KHoS2 (11-20) surface (R-3m, no. 166), 4.0 Å thin film
functional: HSE06
remark: not the ground state
net magnetic moment μ: 1.00 Bohr magnetons per atom

VNi2Ga (I4/mmm), (100) surface, 5.9 Å film
functional: r²SCAN
workfunction: 4.61 eV